First-principles data

Calculations on the recoil ejection of Cu from the surface of initially bare Cu(111), then modified (added O: 6.1 per nm²) (kick along the outward normal to the Cu atom, which has 9 Cu-Cu and 1 Cu-O bonds to the surface and lies 1.13 Å below the highest atom, 0.66 nm² cell at 0 K, one trajectory after a recoil of 7.139 eV) with r2SCAN molecular dynamics yield a Cu restoring force (t = 98.34 fs) of 2.01 eV/Å, a Cu restoring force (t = 122.34 fs) of 1.58 eV/Å and a Cu restoring force (t = 158.34 fs) of 0.20 eV/Å.